Computed values

Within HSE06, nitrogen at an interstitial site in rhombohedral barium metatitanate is found to have a N–O nearest-neighbour bond length for charge +5 of 1.23 Å, a N–O nearest-neighbour bond length for charge +3 of 1.25 Å, a N–O nearest-neighbour bond length for charge +2 of 1.35 Å, a N–O nearest-neighbour bond length for charge 0 of 1.30 Å and a N–O nearest-neighbour bond length for charge -1 of 1.38 Å.